Computed values

| Formula | Symmetry | Method | Result |
|---|---|---|---|
| Tl₂Gd₃Cu₅S₈ | Cm | r2SCAN | V/N 21 A^3/atom |
| EuIr2Ge2 | I4/mmm | r2SCAN | CIE L* 71; CIELAB a* (+ red, − green) 2; b* 5; CIE 1976 a,b chroma 5 |
| C₅H₆BiCl₄N | Cc | r²SCAN+rVV10 | average N Bader charge -1.34 e; average H Bader charge 0.20 e; average Bi Bader charge 1.73 e; average C Bader charge 0.19 e; average Cl Bader charge -0.64 e |
| La₃IrAl₃Ge₂ | P6̄2m | r2SCAN | occupation n_5d per La atom 2.2; centroid of the occupied La 5d PDOS (E_F = 0) -2.56 eV; occupation n_4f per La atom 0.2; centroid of the occupied La 4f PDOS (E_F = 0) -1.95 eV; occupation n_5d per Ir atom 8.0; centroid of the occupied Ir 5d PDOS (E_F = 0) -2.98 eV |
| Sc5Si2Bi2 | Cmce | r2SCAN | bare Drude plasma energy 1.75 eV; lowest bare plasma energy over all polarisations 1.00 eV; lowest plasmon excitation energy 15.59 eV; solar absorptance α_s (opaque) 53 %; visible light transmittance of a 10 nm film 31 %; energy width ΔE of the hyperbolic window 0.00 eV |
| YWGe₃ | P6₃/mmc | r2SCAN | volume-normalised absorption cross-section of a small spherical particle in water over 400–700 nm 8.2 μm²/μm³; volume-normalised absorption cross-section of a small spherical particle in water over 700–1350 nm 5.0 μm²/μm³ |
| antiperovskite Lu₃AlC | - | r2SCAN | imaginary part of the interband dielectric function at 3 eV 26; imaginary part of the interband dielectric function at 5 eV 6.0 |
| MgFeTiO₄ | P4₁ | r²SCAN+U | formation energy per atom -2.7 eV per atom |